| crystal | symmetry | theory | remark | energy of mixing from Ta2W3 and Ta2Nb3 in the I4/mmm structure [meV/atom] |
|---|---|---|---|---|
| Ta₄Nb₃W₃ | Amm2, #38 | r²SCAN | doubtful | 14.62 |